We ran PBEsol on VSi [Cmmm] and found that its density of states within about 0.2 eV of the Fermi energy is 0.718 states/eV per atom and its ⟨v_F⟩ is 4.477 10⁵ m/s.
We ran PBE on Hf3Ta2 [P3m1] and found that its density of states within about 0.2 eV of the Fermi energy is 1.327 states/eV per atom.
When ordered NbS1.5Se0.5 [P3m1] (+2% biaxial strain parallel to (0001), zero out-of-plane strain) is calculated with GFN1-xTB (tight binding), the density of states within about 0.2 eV of the Fermi energy is 1.553 states/eV per atom, the total energy per atom referenced to zero strain is 5.476 meV/atom and the mean in-plane stress σ_∥ (positive = tensile) is 2.335 GPa.
When AsClTa [R3m] (shear strain of +3.6% between the [1-100] and [0001] directions) is calculated with r2SCAN, the density of states within about 0.2 eV of the Fermi energy is 0.473 states/eV per atom and the ⟨v_F⟩ is 4.054 10⁵ m/s.
We ran BLYP on CoFe3Pd2 [P3m1] and found that its density of states within about 0.2 eV of the Fermi energy is 1.069 states/eV per atom, its spin polarization near the Fermi level is -69.73 % and its maximum local spin moment is 2.798 μ_B.
When δ-AuSn is calculated with PBEsol, the density of states within about 0.2 eV of the Fermi energy is 0.318 states/eV per atom, the ⟨v_F⟩ is 11.39 10⁵ m/s, the Voigt–Reuss–Hill shear modulus is 23.41 GPa, the Young's modulus (Voigt–Reuss–Hill average) is 64.65 GPa, the C11 is 111.0 GPa and the C12 is 82.98 GPa. Measurements on AuSn (P63/mmc) find a Young's modulus of 71 GPa (δ, bulk specimen, resonance).
When NbNiSi [F-43m] is calculated with revPBE, the density of states within about 0.2 eV of the Fermi energy is 0.976 states/eV per atom and the ⟨v_F⟩ is 3.021 10⁵ m/s.
We ran r2SCAN on Ag3In2Sn [P4/mmm] (uniaxially strained by +0.75% along [100]) and found that its density of states within about 0.2 eV of the Fermi energy is 0.352 states/eV per atom, its total energy per atom referenced to zero strain is 0.000 meV/atom and its applied uniaxial stress (σ > 0 for tension) is 0.251 GPa.
We ran r2SCAN on As2Ba2CSc2 [P-6m2] (remark: doubtful) and found that its density of states within about 0.2 eV of the Fermi energy is 0.235 states/eV per atom.
When In4GaSb5 [R3m] (at 3 GPa) is calculated with LDA (remark: doubtful), the density of states within about 0.2 eV of the Fermi energy is 0.021 states/eV per atom.
We ran PBEsol on cubic Laves phase CaPd2 and found that its density of states within about 0.2 eV of the Fermi energy is 0.571 states/eV per atom.
When AgMg [Cmcm] is calculated with TPSS, the density of states within about 0.2 eV of the Fermi energy is 0.302 states/eV per atom and the ⟨v_F⟩ is 11.63 10⁵ m/s.
When LaBiRu2O6 [R32] is calculated with LDA, the density of states within about 0.2 eV of the Fermi energy is 0.723 states/eV per atom, the spin polarization near the Fermi level is -24.91 % and the maximum local spin moment is 0.585 μ_B.
We ran LDA on N3Ru2Ta [P-6m2] and found that its density of states within about 0.2 eV of the Fermi energy is 0.961 states/eV per atom.
When CoPt2Si6 [P-3m1] is calculated with LDA, the density of states within about 0.2 eV of the Fermi energy is 0.182 states/eV per atom.
We ran LDA on a sheet of Ge2S2TeSe (+1.6% biaxial strain in its plane) and found that its density of states within about 0.2 eV of the Fermi energy is 0.308 states/eV per atom, its total energy per atom referenced to zero strain is 5.287 meV/atom and its mean normal membrane stress (tension positive) is 1.621 N/m.